{"formula": "Sc₃InO₄Se₂", "sg": "Amm2", "xc": "MACE-MPA-0 (machine-learned potential)", "enthalpy of formation [eV/atom]": -2.5}